1. silver (Ag) (Fm-3m), zinc on a silver site at a coherent twin boundary (CTB) on (111): RPBE on rescaled r²SCAN geometries (VASP) (remark: not checked against measurements) E_seg at the site nearest the fault plane, negative for binding -0.009 eV
2. AlClI2 adspecies on the Al termination of NiAl(100): rev-vdW-DF2 (remark: some starts fell apart, so it may be short-lived) shortest Al_ads–Al_surf distance 2.54 Å, shortest I–Al bond length between adsorbate and surface 2.73 Å, aluminum–chlorine bond length in the adsorbate 2.13 Å, aluminum–iodine bond length in the adsorbate 2.77 Å
3. wurtzite gallium nitride (P6_3mc), B substituting for Ga paired with Mn substituting for Ga, charge +2, spin 1, about Cs symmetry, nucleus: Ga with 4 N at 1.93 to 2.02 Å, 3.2 Å from the atom with the most spin, mean of 2 alike: DD-PBE0 on HSE06 geometries (remark: the isotropic part lacks core polarization) Fermi contact term for ⁶⁹Ga 19.3 MHz, axial hyperfine coupling constant b of ⁶⁹Ga (with A∥ = a + 2b) 1.61 MHz
4. reaction Mo(CH2CHCH2)Cp(CO)2* → Mo(CH2CHCH2)Cp(CO)* + CO* on Mo(111): r²SCAN+rVV10//rev-vdW-DF2 (remark: this method puts whole depositions too far uphill; an adsorbate's ring lies on the surface, and has nearly left its metal) energy of reaction with all species adsorbed separately -0.53 eV
5. potassium tantalate (KTaO3) (Pm-3m), cubic perovskite (Pm-3m): r2SCAN lattice parameter along the a axis 3.990 Å; vs observed: a = 3.989 Å (single crystal)
6. wurtzite GaN with Be on 4.17% of the cation sites and Hf on 4.17% of the cation sites, stress-free, one quasi-random Ga44Be2Hf2N48 cell: r2SCAN (remark: the same calculation in r2SCAN+rVV10 missed its lab check) εxx^∞ (x ⊥ c) 5.43, optical dielectric constant along the c-axis 5.60
7. a-GaZnO (Ga:Zn = 1:1), Zn atom (bonded to 4 O at 1.90 to 2.01 Å), defect-free, melt-quenched sample 7: HSE06 on r²SCAN geometries (remark: such values missed their lab check; a learned potential made the glass) ⁶⁷Zn quadrupolar coupling constant C_Q 22.4 MHz
8. Rh(CH2CHCH2)2 + O → Rh(CH2CHCH2)(CH2CHCH) + OH reaction with all species adsorbed on Rh(100): RPBE//rev-vdW-DF2 (remark: this method puts whole depositions too far uphill) energy of reaction with all species adsorbed separately -0.26 eV
9. clean Ir(111) surface, band of the Mo-Cl stretch of Cl bonded to Mo (one mode per cell) at the reacting site before the step MoO2Cl* → MoO2* + Cl* (earlier: MoO2Cl2 dissociates at its bond to Cl), 1.0 nm² surface cell: rev-vdW-DF2 average bond length for the stretching mode 2.261 Å
10. NH2/NH-terminated β-Si3N4(0001) (6.0 NH2/nm², 6.0 NH/nm²), etch step (*N)2(*NH)Sn(NH2) + HF(g) + H2O(g) → (*N)2(*NH)SnF + H2O(g) + NH3(g) (HF replacing NH2, with H2O as the proton's relay; Sn in place of the reacting Si atom), cell area 1.50 nm²: RPBE//r²SCAN+rVV10 (remark: r2SCAN+rVV10 missed its lab check on barriers) transition-state energy relative to the adsorbed products 0.79 eV, largest forward energy span between any two states of the reaction profile, including desorption 0.38 eV
11. A-lanthanum oxide, Y substituting for La paired with Zr substituting for La, most stable geometry for each charge state: r2SCAN (remark: not checked against measurements) defect relaxation volume in charge state +1 at EF = E_VBM -9.5 Å3, trace of the relaxation volume tensor for q = +1, EF at the CBM -9.2 Å3, ∂E^f/∂ε_biax, (001) plane, tensile ε > 0, q = +1, EF = VBM 234 meV/%, dE_f/dε for uniaxial stress ∥ [100] (ε > 0 in tension, q = +1, EF = E_VBM, min. over orientations) 41 meV/%, strain coefficient of the formation energy (tension positive) for uniaxial loading along [100] with free lateral relaxation, most positive over orientations, charge +1, Fermi level at EV 46 meV/%
12. reaction Ni(CH3CH(CH2)NC(CH3)NCH(CH3)CH3)* → Ni* + CH3CH(CH2)NC(CH3)NCH(CH3)CH3* on Ni/Si-terminated NiSi(010) (axes b < a < c): rev-vdW-DF2 (remark: the barrier may be too low, as DFT didn't follow the whole path) d(Ni–N) at the transition state for the bond being cleaved 2.59 Å, modulus of the imaginary harmonic frequency of the transition structure on a rigid slab 52 cm^-1, Bader charge on the adsorbate in the transition state (net) -1.48 e, zero-point energy contribution to the forward activation barrier -0.01 eV
13. second intermediate in the aqueous cleavage of the Si-O bond of Si(NH2)3-OSiH3 (a cluster model of silicon oxynitride) by F⁻ with NH4⁺, 3 further explicit waters, etchant at 1 mol/L, its parts already together, associative path; at this point: adduct: B3LYP-D4/C-PCM length of the Si–O bond to the leaving group 1.663 Å
14. α-cristobalite SiO2(101) slab bearing 4.9 single silanols (≡Si-OH) per square nanometer of surface, band of the C-C stretch of CH3 bonded to C (mixed with the C-C stretch of CH2 bonded to C and Si; one mode per cell) at the reacting site after the step O-H* + Si(nPr)Cl3 → O-Si(nPr)Cl2* + HCl, 1.6 nm² surface cell: PBEsol (remark: such values missed their lab check in r2SCAN+rVV10; the product may have lower forms) harmonic vibrational wavenumber ν̃ 1033 cm^-1
15. gas-phase formation of Ti(CH3)3I and Al(CH3)2I from Ti(CH3)2I2 and Al(CH3)3 via ligand exchange: ωB97M-V//ωB97X-D3(BJ) Eckart tunnelling factor κ at 100 °C for the highest TS 1.2, Eckart tunnelling factor κ at 200 °C for the highest TS 1.1, Eckart tunnelling factor κ at 300 °C for the highest TS 1.1, Eckart tunnelling factor κ at 400 °C for the highest TS 1.1
16. bare cubic TaN(100), distorted, O atom (bonded to C, and to Ta of the surface) of intact adsorbed acetone, coverage 0.65 per nm²: RPBE ΔSCF on r²SCAN+rVV10 geometries (remark: its lab check passed, but had no case like this; the thin slab distorts; the surface is metastable, as it has a lower form; the slab is probably too thin, so it may be 0.4 eV off) binding energy of the O 1s photoemission line (zero at the Fermi level, calibrated using one measured line) 530.66 eV
17. diamond cubic Si (Fd-3m), Tl on Si's site, charge -1: HSE06 (partly with r²SCAN force constants) + T-matrix (remark: not checked against measurements) lowest frequency of resonant phonon scattering, identified from phase shifts, sharp or broad 1.8 THz
18. a-In–Ga–Zn–O with cation ratio In:Ga:Zn = 10:1:1, O atom (bonded to 2 In and 1 Zn; 2.73 Å from the defect) at an O vacancy holding one H (charge +1; as H on metal; the missing O was bonded to 2 Ga and 1 Zn; nearest metals Ga at 1.8 Å, Zn at 1.9 Å, Ga at 2.8 Å, Ga at 3.2 Å and In at 3.5 Å): HSE06 on r²SCAN geometries (remark: such values missed their lab check; a learned potential made the glass) ¹⁷O NMR quadrupolar coupling parameter C_Q 3.24 MHz
19. MgO(100) slab, bare before O was replaced by 2 F at 11.4 per nm², recoil ejection of MgF from the surface, 13.8 eV outward recoil normal to the surface applied to all of MgF including shared ligands, one trajectory, 4 Mg-F and 1 F-Mg bonds to the surface, Mg 0.45 Å below the highest atom, A = 1.41 nm², T = 0 K: r²SCAN molecular dynamics increase in potential energy at t = 6.96 fs 0.91 eV, increase in potential energy at t = 14.26 fs 2.49 eV, increase in potential energy at t = 20.67 fs 3.89 eV, increase in potential energy at t = 28.68 fs 5.28 eV, increase in potential energy at t = 38.25 fs 6.42 eV, increase in potential energy at t = 49.17 fs 7.22 eV
20. solid Ce(dmap)4, P6122 molecular crystal, primitive cell of 6 formula units: rev-vdW-DF2 d_avg(Ce–O) 2.211 Å, d_avg(Ce–N) 2.836 Å, shortest intermolecular hydrogen–hydrogen contact distance 2.15 Å, shortest non-bonded C...H distance between molecules 2.93 Å, shortest intermolecular carbon–carbon contact distance 3.60 Å
21. 4H-silicon carbide, P substituting for C paired with a C self-interstitial, C(h) site, total magnetization 0 μ_B (q = +3) and 1 μ_B (q = +2), metastable structure at q = +2: DD-r²SCAN (remark: it has rearranged away from the named sites; the pair isn't bound at some charges; such values missed their lab check) luminescence band width at 0 K for capture of an electron by the defect with charge +3 0.38 eV, full width at half maximum of the emission band at 0 K for hole capture at charge +2 0.53 eV
22. the reaction HfCp2Cl2* → HfCpCl2* + (Cp)* on Si-terminated HfSi(210) (axes b < c < a): harmonic transition-state theory on RPBE//rev-vdW-DF2 (remark: DFT didn't follow the whole path) log10(k1/s⁻¹), forward step, T = 200 °C 2.9, log10(k1/s⁻¹), forward step, T = 300 °C 4.7, log10(k1/s⁻¹), forward step, T = 400 °C 5.9, log10 of the reverse rate constant in s⁻¹ at 300 °C, per site at unit coverages -2.2, log10 of the reactive uptake coefficient per gas-surface collision at T = 300 °C -12.2
23. bare (-111) surface of monoclinic ZrO2, band of the Hf-Cl stretch of Cl bonded to Hf (one mode per cell) at the reacting site after the step HfCl4 → HfCl3* + Cl*, 1.3 nm² surface cell: rev-vdW-DF2 (remark: the product may have lower forms) average bond length for the stretching mode 2.326 Å
24. Li-doped tetragonal (P42/nmc) HfO2 with Li on 6.25% of cation sites and compensating vacancies on 4.69% of O sites, fully relaxed, single Hf30Li2O61 SQS: HSE06 on r²SCAN+rVV10 geometries (remark: not checked against measurements; the tetragonal cell is distorted, and is tetragonal only on average) calculated electronic band gap (counting any defect levels) 5.9 eV